Simulation summary

Q: What does HSE06 on r2SCAN geometries give for a Ga atom (bonded to 4 O at 1.82 to 1.89 Å) in non-crystalline In–Ga–Zn oxide with [In]:[Ga]:[Zn] = 5:1:6 (non-defective cell, melt-quench realization 7) (remark: such values missed their lab check; a learned potential made the glass; the sign means little, as η is near 1)?
A: The nuclear quadrupole coupling constant C_Q of ⁷¹Ga is -14.6 MHz.

Task: estimate the r2SCAN meta-GGA result for a Ga atom (bonded to 4 O; 3.85 Å from the defect) at an O vacancy (charge +2; the missing O was bonded to 1 Ga and 2 Zn; nearest metals Zn at 2.3 Å, Zn at 2.4 Å, Ga at 2.5 Å, Zn at 2.9 Å and Ga at 3.0 Å) in non-crystalline In–Ga–Zn oxide with [In]:[Ga]:[Zn] = 1:3:6 (remark: such values missed their lab check; a learned potential made the glass).
Answer: nuclear quadrupole coupling constant C_Q of ⁷¹Ga 28.5 MHz and asymmetry η$_{Q}$ of the quadrupole coupling tensor 0.55

Task: estimate the LAK on r2SCAN geometries result for a Ga atom (bonded to 4 O; 2.74 Å from the defect) at interstitial H (charge -1; as a hydroxyl; nearest metals Zn at 2.3 Å, Ga at 2.4 Å, Ga at 2.5 Å, Ga at 2.7 Å and Ga at 2.8 Å) in amorphous Ga-Zn oxide (Ga:Zn = 2:1) (remark: such values missed their lab check; a learned potential made the glass; metals trap two of the electrons; includes a lasting rearrangement of the glass).
Answer: nuclear quadrupole coupling constant C_Q of ⁷¹Ga 30.3 MHz

Q: What does HSE06 on r2SCAN geometries give for a Ga atom (bonded to 4 O; 3.57 Å from the defect) at interstitial H (charge -1; as a hydroxyl; nearest metals Zn at 2.3 Å, Zn at 2.4 Å, Zn at 2.4 Å, Zn at 2.7 Å and Ga at 2.9 Å) in amorphous ternary oxide containing gallium and zinc in a mole ratio of 1 to 2 (remark: such values missed their lab check; a learned potential made the glass; it may ionize in a larger cell; metals trap two of the electrons, and in HSE06 such forms are almost never as stable as charge +1; includes a lasting rearrangement of the glass)?
A: The nuclear quadrupole coupling constant C_Q of ⁷¹Ga is 8.8 MHz.

Task: estimate the HSE06 on r2SCAN geometries result for a Ga atom (bonded to 5 O; to 4 O without the defect; 3.93 Å from the defect) at an O vacancy holding one H (charge -1; as H on metal; the missing O was bonded to 1 In and 2 Ga; nearest metals Ga at 2.0 Å, Ga at 2.2 Å, In at 2.3 Å, In at 2.8 Å and In at 3.5 Å) in amorphous ternary oxide containing indium and gallium in a mole ratio of 1 to 1 (remark: such values missed their lab check; a learned potential made the glass; metals trap two of the electrons, and in HSE06 such forms are almost never as stable as charge +1; includes a lasting rearrangement of the glass).
Answer: nuclear quadrupole coupling constant C_Q of ⁷¹Ga -22.3 MHz

Task: estimate the r2SCAN meta-GGA result for a Ga atom (bonded to 6 O; 3.74 Å from the defect) at an O vacancy holding two H (charge +2; as one H on metal and a hydroxyl; the missing O was bonded to 2 In and 2 Ga; nearest metals Ga at 1.9 Å, In at 2.2 Å, In at 2.3 Å, Ga at 3.3 Å and Ga at 3.5 Å) in amorphous ternary oxide containing indium and gallium in a mole ratio of 2 to 1 (remark: such values missed their lab check; a learned potential made the glass).
Answer: nuclear quadrupole coupling constant C_Q of ⁷¹Ga -20.2 MHz and asymmetry η$_{Q}$ of the quadrupole coupling tensor 0.77

Q: What does HSE06 on r2SCAN geometries give for a Ga atom (bonded to 5 O at 1.85 to 2.21 Å) in amorphous ternary oxide containing gallium and zinc in a mole ratio of 1 to 5 (non-defective cell, melt-quench realization 6) (remark: such values missed their lab check; a learned potential made the glass)?
A: The nuclear quadrupole coupling constant C_Q of ⁷¹Ga is 15.7 MHz.

Task: estimate the LAK on r2SCAN geometries result for a Ga atom (bonded to 4 O; 2.85 Å from the defect) at interstitial H (charge -1; as H on metal; nearest metals In at 1.9 Å, Ga at 1.9 Å, Zn at 2.6 Å, Ga at 2.8 Å and Zn at 3.1 Å) in non-crystalline In–Ga–Zn oxide with [In]:[Ga]:[Zn] = 1:4:1 (remark: such values missed their lab check; a learned potential made the glass; usually not the lowest form at this charge; includes a lasting rearrangement of the glass).
Answer: nuclear quadrupole coupling constant C_Q of ⁷¹Ga -19.8 MHz

Task: estimate the LAK on r2SCAN geometries result for a Ga atom (bonded to 4 O; 2.22 Å from the defect) at interstitial H (charge -1; as H on metal; nearest metals Ga at 1.6 Å, Ga at 2.2 Å, Ga at 2.6 Å, In at 2.8 Å and Ga at 3.1 Å) in amorphous ternary oxide containing indium and gallium in a mole ratio of 1 to 2 (remark: such values missed their lab check; a learned potential made the glass; usually not the lowest form at this charge).
Answer: nuclear quadrupole coupling constant C_Q of ⁷¹Ga -29.2 MHz

Task: estimate the HSE06 on r2SCAN geometries result for a Ga atom (bonded to 4 O at 1.81 to 1.86 Å) in non-crystalline In–Ga–Zn oxide with [In]:[Ga]:[Zn] = 3:2:1 (non-defective cell, melt-quench realization 7) (remark: such values missed their lab check; a learned potential made the glass; the sign means little, as η is near 1).
Answer: nuclear quadrupole coupling constant C_Q of ⁷¹Ga -9.1 MHz

Task: estimate the HSE06 on r2SCAN geometries result for a Ga atom (bonded to 5 O at 1.86 to 1.98 Å) in amorphous ternary oxide containing indium and gallium in a mole ratio of 3 to 1 (non-defective cell, melt-quench realization 6) (remark: such values missed their lab check; a learned potential made the glass; the sign means little, as η is near 1).
Answer: nuclear quadrupole coupling constant C_Q of ⁷¹Ga 9.7 MHz

Q: What does HSE06 on r2SCAN geometries give for a Ga atom (bonded to 4 O; 3.68 Å from the defect) at an O vacancy holding two H (charge 0; as two H on metals; the missing O was bonded to 3 Ga; nearest metals Ga at 1.7 Å, Ga at 2.1 Å, Ga at 2.9 Å, Ga at 3.2 Å and Ga at 3.5 Å) in amorphous-phase Ga$_{2}$O$_{3}$ (remark: such values missed their lab check; a learned potential made the glass)?
A: The nuclear quadrupole coupling constant C_Q of ⁷¹Ga is -26.6 MHz.

Task: estimate the HSE06 on r2SCAN geometries result for a Ga atom (bonded to 4 O at 1.81 to 1.86 Å) (the 2nd highest in coupling of 3 such) in amorphous ternary oxide containing gallium and zinc in a mole ratio of 5 to 1 (non-defective cell, melt-quench realization 8) (remark: such values missed their lab check; a learned potential made the glass).
Answer: nuclear quadrupole coupling constant C_Q of ⁷¹Ga 10.5 MHz

Q: What does r2SCAN meta-GGA give for a Ga atom (with a share of the trapped electrons; neighbours O at 1.87, 2.02 and 2.03 Å; nearest metal Zn at 2.43 Å; 2.48 Å from the defect) at interstitial H (charge -1; as a hydroxyl; nearest metals Ga at 2.5 Å, Zn at 2.5 Å, Zn at 2.6 Å, Ga at 2.7 Å and In at 2.9 Å) in non-crystalline In–Ga–Zn oxide with [In]:[Ga]:[Zn] = 1:3:2 (remark: such values missed their lab check; a learned potential made the glass; metals trap two of the electrons, and in HSE06 such forms are almost never as stable as charge +1; includes a lasting rearrangement of the glass)?
A: The nuclear quadrupole coupling constant C_Q of ⁷¹Ga is -41.3 MHz and the asymmetry η$_{Q}$ of the quadrupole coupling tensor is 0.08.

Q: What does HSE06 on r2SCAN geometries give for a Ga atom (bonded to 4 O; 3.46 Å from the defect) at an O vacancy with one H 2.4 Å away (charge -1; as H on metal; the missing O was bonded to 1 Ga and 2 Zn; the metals nearest to the vacant site are Ga at 1.4 Å, Zn at 1.6 Å, Zn at 1.7 Å, Ga at 3.3 Å and Ga at 3.4 Å) in amorphous Ga-Zn oxide (Ga:Zn = 1:1) (remark: such values missed their lab check; a learned potential made the glass; metals trap two of the electrons)?
A: The nuclear quadrupole coupling constant C_Q of ⁷¹Ga is 21.2 MHz.

Q: What does r2SCAN meta-GGA give for a Ga atom (bonded to 4 O; 3.05 Å from the defect) at interstitial H (charge -1; as H on metal; nearest metals Ga at 1.6 Å, Ga at 1.9 Å, Ga at 2.6 Å, Ga at 2.9 Å and Ga at 3.0 Å) in amorphous ternary oxide containing indium and gallium in a mole ratio of 1 to 5 (remark: such values missed their lab check; a learned potential made the glass; usually not the lowest form at this charge)?
A: The nuclear quadrupole coupling constant C_Q of ⁷¹Ga is 17.2 MHz and the asymmetry η$_{Q}$ of the quadrupole coupling tensor is 0.69.